{"compound": "Ni(CH2CHCH2)Cp adsorbed on Al/Ni-terminated NiAl(110) precovered with 2.1 CH3CH(CH2)CH3 per nm²", "system": "periodic surface cell of 0.94 square nanometres", "method": "r2SCAN+rVV10//rev-vdW-DF2", "remark": "the same calculation in rev-vdW-DF2 missed its lab check on clean surfaces", "E_f vs. gas-phase Ni(CH2CHCH2)Cp [eV]": -0.84, "E_ads − E_ads(clean surface), positive if weaker [eV]": -0.17}
{"compound": "α-PdCl2(110)", "system": "ligand transfer Cl* + Zn(C2H5)2 → C2H5* + ZnCl(C2H5), which hands C2H5 to a top Pd atom (originally bonded to 4 Cl), 1.55 nm² cell", "method": "r2SCAN+rVV10", "remark": "this method missed its lab check on barriers", "forward activation barrier starting from the adsorbed reactant [eV]": 0.71, "ETS relative to the separated reactants [eV]": -0.03, "reverse barrier height referenced to the adsorbed products [eV]": 1.13, "overall energy barrier, desorption included (largest energy rise from any state to any later state) [eV]": 0.87}
{"compound": "4H-SiC", "space_group": "P63mc", "system": "W on C's site, 4H polytype, hexagonal (h) C site, charge +3, 1 unpaired electron, W relaxed off the site, like an interstitial beside a vacancy", "method": "HSE06 hybrid DFT", "remark": "from a small supercell, whose images affect the defect strongly", "W–C distance (3rd to 4th nearest C among the neighbors of W and of its initial site) [Å]": 2.37, "k_stretch(W–C) for the 3rd–4th closest C to W among those adjacent to it or to its initial site [eV/Å²]": 4.0, "length of the 4th to 5th shortest W···Si contacts among Si atoms neighboring W or its site before relaxation [Å]": 2.44, "k_stretch(W–Si) for the 4th–5th closest Si to W among those adjacent to it or to its initial site [eV/Å²]": 10.0, "tungsten–silicon separation for the 6th closest Si in the combined coordination environment of W and its unrelaxed site [Å]": 3.47, "longitudinal spring constant between tungsten and its 6th nearest silicon atom among the neighbors of its relaxed and initial positions [eV/Å²]": -2.2}
{"compound": "gaseous MgCp(NHtBu)", "system": "name: (tert-butylamido)(cyclopentadienyl)magnesium", "method": "ωB97X-D3(BJ)", "Mg–C distance (center to ligand) [Å]": 2.313, "Mg–N separation [Å]": 1.897, "Cp(centroid)–Mg–N [°]": 177}
{"compound": "Co(CH3CH(CH3)NC(CH2)NCH(CH3)CH3)(iPr-amd) adsorbed on Co/Si-terminated CoSi2(110)", "system": "iPr-amd: N,N'-diisopropylacetamidinate", "method": "rev-vdW-DF2", "longest Co–N bond in the adsorbed species [Å]": 2.13}
{"compound": "WSe2 multilayer of 6 layers stacked AbA CaC AbA BcB CaC AbA", "system": "stacking order: bottom → top, anions: uppercase", "method": "r2SCAN+rVV10", "interlayer spacing between layers 1 and 2 from the bottom (nearest atomic planes) [Å]": 3.277, "interlayer spacing between layers 2 and 3 from the bottom (nearest atomic planes) [Å]": 3.268, "interlayer spacing between layers 3 and 4 from the bottom (nearest atomic planes) [Å]": 3.268, "interlayer spacing between layers 4 and 5 from the bottom (nearest atomic planes) [Å]": 3.269, "interlayer spacing between layers 5 and 6 from the bottom (nearest atomic planes) [Å]": 3.277}
{"compound": "H interstitial near the interfaces of HfO2 on SiO2 on Si(110)", "system": "1.8 Å into the amorphous SiO2 from interface 1, the upper (110) face of Si against SiO2, bonded to 1 O at charge +1, bonded to 1 Hf + 1 Si at charge -1", "method": "HISS", "remark": "one site in one model; one charge is only metastable; the H stays a proton, with its electrons on the stack's own atoms; the same calculation in HSE06 missed its lab check", "(+1/0) charge transition level above the Si VBM [eV]": 1.54}
{"compound": "zinc-blende AlP", "system": "point defect B_i, charge state +1", "method": "r2SCAN + T-matrix", "remark": "not checked against measurements; the defect's scattering is probably a little low; a charged defect's resonance can depend on the cell's size", "lowest-lying phonon scattering resonance frequency, phase-shift derived, sharp or broad [THz]": 2.9}
{"compound": "amorphous InGaZnO4", "system": "H atom (neighbours Zn at 1.66 Å (which has 3 O), Ga at 1.71 Å (3 O); nearest O at 2.44 and 2.48 Å) at an O vacancy with one H 2.4 Å away (charge -1; as H on metal; the missing O was bonded to 3 In and 1 Ga; the metals nearest to the vacant site are Ga at 1.4 Å, In at 1.9 Å, In at 2.1 Å, In at 2.5 Å and Ga at 3.4 Å)", "method": "LAK on r2SCAN geometries", "remark": "such values missed their lab check, which had only other elements; a learned potential made the glass; it may ionize in a larger cell; metals trap two of the electrons, and in HSE06 such forms are almost never as stable as charge +1", "NQCC C_Q for ²H [MHz]": 0.090, "EFG asymmetry parameter η": 0.05}
{"compound": "indium gallium oxide (amorphous, 1 In per 2 Ga)", "system": "Ga atom (bonded to 6 O at 1.87 to 2.25 Å), sample 6, generated by quenching, no defect introduced", "method": "HSE06 on r2SCAN geometries", "remark": "such values missed their lab check; a learned potential made the glass", "nuclear quadrupole coupling constant C_Q of ⁷¹Ga [MHz]": -28.7}
{"compound": "zinc-blende GaAs", "space_group": "F-43m", "system": "As on Ga's site next to Be on Ga's site, in its lowest form at each charge", "method": "r2SCAN meta-GGA", "ε(0/+1) − Ev [eV]": 0.42, "pressure derivative of the (+1/0) level position above the valence-band maximum [meV/GPa]": 14, "pressure coefficient of EC − ε(+1/0) [meV/GPa]": 97}
{"compound": "amorphous In-Ga-Zn-O (In:Ga:Zn = 2:1:2)", "system": "In atom (with a share of the trapped electrons; neighbours O at 2.11, 2.17, 2.22 and 2.31 Å; nearest metal In at 2.84 Å; 2.1 Å from the defect) at an O vacancy with one H 2.9 Å away (charge -1; as H on metal; the missing O was bonded to 2 Ga and 1 Zn; the metals nearest to the vacant site are In at 2.1 Å, In at 2.1 Å, Zn at 2.2 Å, Zn at 3.3 Å and Ga at 3.4 Å)", "method": "r2SCAN ΔSCF", "remark": "not checked against measurements; a learned potential made the glass; it may ionize in a larger cell; metals trap two of the electrons, and in HSE06 such forms are almost never as stable as charge +1; includes a lasting rearrangement of the glass; without the cell's charged background, about 0.2 eV higher per unit of positive charge", "In 3d core-level shift (CLS) from the mean In binding energy in the pristine film [eV]": -0.25}
{"compound": "O vacancy holding one H in amorphous In-W oxide (In:W = 5:1)", "system": "avg. over sites", "method": "HSE06 (relaxed in HSE06)", "remark": "a learned potential made the glass; not checked against measurements; the RPA puts such levels lower in energy; single trapped electrons weren't searched, and may be lower in hybrids; some of its traps are shallow in r2SCAN, and may ionise in a larger cell", "Ec − ε(−1/+1) [eV]": -0.36}
{"compound": "amorphous In-Ga-Zn-O (In:Ga:Zn = 3:1:1)", "system": "O atom (bonded to 2 In and 2 Ga; 3.39 Å from the defect) at an O vacancy holding two H (charge +2; as one H on metal and a hydroxyl; the missing O was bonded to 4 In; nearest metals In at 2.1 Å, In at 2.5 Å, In at 2.6 Å, In at 3.1 Å and In at 3.7 Å)", "method": "r2SCAN meta-GGA", "remark": "such values missed their lab check; a learned potential made the glass; the sign means little, as η is near 1", "¹⁷O quadrupole coupling constant (C_Q) [MHz]": -1.23, "EFG asymmetry parameter η": 0.96}
{"compound": "N dangling bond bonded to two Si, close to the interface of Si3N4 on polar GaN faces", "system": "2.5 Å deep in a-Si3N4 on N-face GaN (000-1), interface 2", "method": "HISS", "remark": "one site in one model; shallow levels aren't counted", "equilibrium charge state with EF = E_VBM of GaN [e]": 1, "thermodynamically stable charge state at EF = E_CBM in GaN [e]": -1}
{"compound": "amorphous SiOCN (hydrogen content 11 at.%, cell composition Si40O40N18C10H14)", "system": "reaction Si-N + H2S → Si-SH + H-N of one molecule with one Si-N bond, a 1.74 Å bond chosen as representative, with 3 O and 1 N on the attacked Si and 1 H and 2 Si on the leaving N, whose other bonds make 107° and 139° with it", "method": "r2SCAN+rVV10", "remark": "the glass is a bond-switching model", "ZPVE contribution to the reactant-complex energy (w.r.t. the infinitely separated molecule and glass) [eV]": 0.06}